Task: estimate the r2SCAN result for La$_3$LuS$_4$TeSe (space group P1).
Answer: volume 32.8 Å³/atom